Computed values

Task: estimate the PET-OMat-S (machine-learned potential) result for Al2PAs in R3m.
Answer: C44 37.43 GPa, Poisson's ratio (Hill) 0.259, empirical-model Hv 6.403 GPa, polycrystalline P-wave velocity 6.594 km s⁻¹, polycrystalline shear wave velocity 3.763 km s⁻¹ and Debye temperature from elastic wave velocities 443.2 K

Q: What does PET-MAD-S 1.6 (machine-learned potential) give for In5PNSb3 in R3m?
A: The C44 is 16.23 GPa.

Task: estimate the SevenNet-0 (machine-learned potential) result for HgCu7S6Te2 in P3m1.
Answer: C44 9.70 GPa, Poisson's ratio (Hill) 0.439, polycrystalline P-wave velocity 3.883 km s⁻¹, polycrystalline shear wave velocity 1.280 km s⁻¹ and Debye temperature from elastic wave velocities 159.0 K

Q: What does PET-OMat-S (machine-learned potential) give for Hf6AlSiC4 in P-6m2?
A: The C44 is 116.7 GPa.

Q: What does SevenNet-0 (machine-learned potential) give for Na6SbBi in P-6m2?
A: The C44 is 5.54 GPa, the Poisson's ratio (Hill) is 0.339, the polycrystalline P-wave velocity is 2.822 km s⁻¹, the polycrystalline shear wave velocity is 1.393 km s⁻¹ and the Debye temperature from elastic wave velocities is 148.3 K.

Task: estimate the PET-MAD-S 1.6 (machine-learned potential) result for TiRu2In in P4/mmm.
Answer: C44 66.50 GPa, Poisson's ratio (Hill) 0.290, polycrystalline P-wave velocity 5.401 km s⁻¹, polycrystalline shear wave velocity 2.939 km s⁻¹ and Debye temperature from elastic wave velocities 391.2 K

Task: estimate the MACE-MPA-0 (machine-learned potential) result for TiCo2Al in P4/mmm.
Answer: C44 101.9 GPa, Poisson's ratio (Hill) 0.306, polycrystalline P-wave velocity 6.638 km s⁻¹, polycrystalline shear wave velocity 3.509 km s⁻¹ and Debye temperature from elastic wave velocities 505.7 K

Q: What does GFN1-xTB (tight binding) give for C4Si in R-3m?
A: The C44 is 214.3 GPa, the Poisson's ratio (Hill) is 0.207, the empirical-model Hv is 36.82 GPa, the polycrystalline P-wave velocity is 14.16 km s⁻¹, the polycrystalline shear wave velocity is 8.606 km s⁻¹ and the Debye temperature from elastic wave velocities is 1435 K.